{"compound": "CsTlTeSe4", "space_group": "Cm, No. 8", "method": "r²SCAN", "conduction-band effective mass [m0]": 0.41}
{"compound": "In3VO4", "space_group": "Imm2, No. 44", "method": "GGA-PBEsol", "conduction-band effective mass [m0]": 0.60}
{"compound": "In2Ga2TeSeS2", "space_group": "Cm, No. 8", "method": "rVV10", "remark": "doubtful: the gap is so narrow that the bands may be inverted", "conduction-band effective mass [m0]": 0.08}
{"compound": "Cs2SrMgBr6", "space_group": "Fm-3m, No. 225", "method": "GGA-PBEsol", "conduction-band effective mass [m0]": 0.29}
{"compound": "Au2Ga2SSe3", "space_group": "C2", "method": "HSEsol", "conduction-band effective mass [m0]": 0.14}
{"compound": "YCuSnSe3", "space_group": "Ama2", "method": "BEEF-vdW", "conduction-band effective mass [m0]": 0.56}
{"compound": "KLi2AsBr6", "space_group": "R-3, No. 148", "method": "r²SCAN+SOC", "conduction-band effective mass [m0]": 1.32}
{"compound": "Al3PAs2", "space_group": "I-4m2, No. 119", "method": "SG4", "remark": "doubtful", "conduction-band effective mass [m0]": 0.30}
{"compound": "Au2Al2SSe3", "space_group": "C2, No. 5", "method": "r²SCAN", "conduction-band effective mass [m0]": 0.34}
{"compound": "CdIn2SiO6", "space_group": "R-3, No. 148", "method": "GGA-PBEsol", "conduction-band effective mass [m0]": 0.20}
{"compound": "AuAlS2", "space_group": "P3m1, No. 156", "method": "r²SCAN+D4", "remark": "doubtful", "conduction-band effective mass [m0]": 0.20}
{"compound": "CaPS3", "space_group": "R-3", "method": "SCAN", "conduction-band effective mass [m0]": 0.93}